Simulation summary

- C solute in Cu at 550 K: r²SCAN free energy of segregation to grain boundaries -0.763 eV, segregation energy at the deepest site -0.960 eV, volume added per dissolved atom 9.58 Å³
- I in Al at 850 K: r²SCAN free energy of segregation to grain boundaries -1.78 eV, segregation energy at the deepest site -2.25 eV, volume added per dissolved atom 18.7 Å³
- Ba solute in Cu at 800 K: r²SCAN free energy of segregation to grain boundaries -2.24 eV, segregation energy at the deepest site -2.83 eV, volume added per dissolved atom 25.4 Å³
- Ag solute in Al at 600 K: r²SCAN free energy of segregation to grain boundaries -0.218 eV, segregation energy at the deepest site -0.273 eV, volume added per dissolved atom 1.89 Å³
- K in Cu at 900 K: r²SCAN free energy of segregation to grain boundaries -1.79 eV, segregation energy at the deepest site -1.99 eV, volume added per dissolved atom 16.7 Å³
- Sr solute in Cu at 550 K: r²SCAN free energy of segregation to grain boundaries -1.96 eV, segregation energy at the deepest site -2.33 eV, volume added per dissolved atom 20.6 Å³
- Cl in Cu at 900 K: r²SCAN free energy of segregation to grain boundaries -1.04 eV, segregation energy at the deepest site -1.34 eV, volume added per dissolved atom 8.57 Å³
- K solute in Al at 600 K: r²SCAN free energy of segregation to grain boundaries -1.77 eV, segregation energy at the deepest site -2.53 eV, volume added per dissolved atom 22.2 Å³
- Ca in Cu at 600 K: r²SCAN free energy of segregation to grain boundaries -1.34 eV, segregation energy at the deepest site -1.51 eV, volume added per dissolved atom 14.2 Å³
- Sb solute in Cu at 550 K: r²SCAN free energy of segregation to grain boundaries -0.722 eV, segregation energy at the deepest site -1.09 eV, volume added per dissolved atom 11.6 Å³
- B solute in Cu at 550 K: r²SCAN free energy of segregation to grain boundaries -1.47 eV, segregation energy at the deepest site -1.69 eV, volume added per dissolved atom 10.3 Å³
- F solute in Al at 600 K: r²SCAN free energy of segregation to grain boundaries -0.747 eV, segregation energy at the deepest site -0.688 eV, volume added per dissolved atom 4.63 Å³
- I solute in Cu at 700 K: r²SCAN free energy of segregation to grain boundaries -1.25 eV, segregation energy at the deepest site -1.49 eV, volume added per dissolved atom 16.4 Å³
- I solute in Ag at 750 K: r²SCAN free energy of segregation to grain boundaries -0.631 eV, segregation energy at the deepest site -0.850 eV, volume added per dissolved atom 17.1 Å³
- K in Ag at 900 K: r²SCAN free energy of segregation to grain boundaries -0.762 eV, segregation energy at the deepest site -0.980 eV, volume added per dissolved atom 15.1 Å³
- Co in Ni at 600 K: r²SCAN free energy of segregation to grain boundaries -0.075 eV, segregation energy at the deepest site -0.047 eV, volume added per dissolved atom 0.171 Å³
- V in Cu at 900 K: r²SCAN free energy of segregation to grain boundaries -0.326 eV, segregation energy at the deepest site -0.405 eV, volume added per dissolved atom 3.91 Å³
- Ca solute in Al at 850 K: r²SCAN free energy of segregation to grain boundaries -1.03 eV, segregation energy at the deepest site -1.44 eV, volume added per dissolved atom 17.4 Å³
- La solute in Ag at 900 K: r²SCAN free energy of segregation to grain boundaries -0.902 eV, segregation energy at the deepest site -1.13 eV, volume added per dissolved atom 19.2 Å³